Calculated properties

- Ga4Te3Se in P3m1: M08-HX theoretical energy gap 3.25 eV